Computed values

* (101) surface of α-cristobalite SiO2 with 4.9 Q³ silanols/nm², band of the Si-O stretch of OH bonded to Si (mixed with the bend of OH bonded to Ge; motion of the slab's own bonds; 4 modes per cell) at the reacting site before the step Ge-O-H* + Hf(NMe2)4 → Ge-O-Hf(NMe2)3* + HNMe2 (earlier: GeCl4 binds at O-H and loses Cl as HCl, then H2O replaces the grafted group's Cl with OH, releasing HCl (three times)), supercell cross-section 1.6 nm²: r²SCAN+rVV10 (remark: such values missed their lab check in r2SCAN+rVV10) lowest harmonic frequency in the band 904 cm⁻¹, highest harmonic frequency in the band 953 cm⁻¹, harmonic wavenumber for polarization perpendicular to the surface 932 cm⁻¹, band position (harmonic, electric vector parallel to the surface) 921 cm⁻¹